crystal	system	method	remark	log10 of the backward rate constant in s⁻¹ (300 °C, per site at unit coverages)
the reaction MoHCp(CO)* → MoH(Cp)* + CO* on Mo(110)	-	harmonic transition-state theory on r2SCAN+rVV10//rev-vdW-DF2	the same calculation in rev-vdW-DF2 missed its lab check on barriers; an adsorbate's ring lies on the surface, and has nearly left its metal; only an estimate, as no saddle converged	9.5
N2O* dissociation to NO* and N* on the Ir(111) surface with 1.9 preadsorbed EtCp ligands per nm²	1.61 nm² surface supercell	harmonic transition-state theory on rev-vdW-DF2	this method missed its lab check on clean surfaces' barriers; the layer rearranges into a lower form than its reference	-0.8